Calculations on the Cl$_{\mathrm{S}}$ defect in a sheet of MoS$_{2}$ (12.5% Cl-doped) with HSEsol (remark: doubtful: the moment doesn't fit the electron count, so bands are partly filled on this k-mesh) yield a calculated widest DOS gap near the Fermi level E$_{F}$ of 1.096 eV, a calculated gap between the highest occupied and lowest unoccupied levels of 0.000 eV, a net spin magnetization integrated over the cell of 0.778 μ_B and a largest atomic spin magnetic moment of 0.308 μ_B.
With DFT-PBEsol, we obtain for the Bi$_{\mathrm{Sn}}$ defect in SnCu$_{3}$ (P6$_{3}$/mmc, hexagonal) (1/6 substitution) a density of states within about 0.4 eV of the Fermi energy of 0.264 states/eV per atom.